r2SCAN+rVV10 run on trigonal Br6CaCdMg (P312, #149) finished: enthalpy of formation = -1.67 eV/atom